Computed values

DFT-PBEsol run on Cu3SbS4 [Pmn21], Hg substituting for Cu (site 1 of 2), 1 in 12 finished: substitution energy = 0.36 eV
SCAN+rVV10 run on (11-20) KMgSbCl₆ surface [P312], film 6.7 angstroms in thickness finished: calculated smallest direct gap = 4.054 eV
PET-MAD-S 1.6 (machine-learned potential) run on CuZnBi [F-43m] finished: shear modulus (Hill average) = 23.33 GPa, Young's modulus (Hill average) = 63.44 GPa, elastic constant C11 = 104.5 GPa, elastic constant C12 = 60.91 GPa, elastic constant C44 = 24.41 GPa, Poisson's ratio (Hill average) = 0.360
DFT-HSE06 run on (100) Cs₂RbI₃ surface [Immm], film 10.6 angstroms in thickness finished: calculated smallest direct gap = 4.365 eV
DFT (LDA) run on RuCuAl3 [I4mm], (110) surface, 8.8 Å film (remark: doubtful) finished: density of states within about 0.2 eV of the Fermi level = 0.390 states/eV per atom
DFT-HSE06 run on Pb₆CdTe₇ [I4/mmm], neutral vacancy on the Te sublattice (site 2 of 4), 28-atom supercell, referenced to the pure elements (remark: doubtful: it includes the strain energy of another functional's geometry) finished: formation energy = 2.30 eV
DFT-r2SCAN run on Ag3Cu2 [R-3m], (10-11) surface, 12.0 Å film finished: density of states within about 0.2 eV of the Fermi level = 0.287 states/eV per atom
HISS run on SnZnTe2, sheet finished: calculated widest gap near the Fermi level = 1.885 eV, calculated gap between filled and empty levels = 1.885 eV
PBEsol+DMFT run on (110) MoMnAs surface [F-43m], film 11.9 angstroms in thickness finished: largest lasting moment of a d shell in the paramagnet = 2.838 μB, largest instantaneous moment of a d shell = 3.265 μB
DFT-PBEsol run on Co3Pt3Ni2 [Immm], (010) surface, 9.3 Å film finished: magnetic moment = 1.05 μB/atom
HISS run on (110) FeBi₂F₈ surface [C2/m], film 11.5 angstroms in thickness finished: ionization potential = 6.86 eV
OFR2 run on TaRhP [Pnma], S at the P position, site fraction 1/8 finished: density of states within about 0.4 eV of the Fermi level = 0.539 states/eV per atom
PET-OMat-S (machine-learned potential) run on Y3MoO6 [R-3] finished: bulk modulus = 144 GPa
PET-OMAD-S (machine-learned potential) run on LaY₅Bi₆ [C2/m] finished: shear modulus (Hill average) = 27.12 GPa, Young's modulus (Hill average) = 69.57 GPa, Poisson's ratio (Hill average) = 0.283, longitudinal speed of sound in a polycrystal = 3.318 km/s, transverse speed of sound in a polycrystal = 1.826 km/s, elastic Debye temperature = 192.4 K
DFT-HSE06 run on Cu₂ZnSiS₂Te₂ [Fmm2] finished: calculated band gap = 1.03 eV
TASK run on SnSb₂Te₄ [R-3m], Nb at the Sb position, site fraction 1/8 finished: net spin moment of the cell = 2 μB, largest spin moment on one atom = 1.654 μB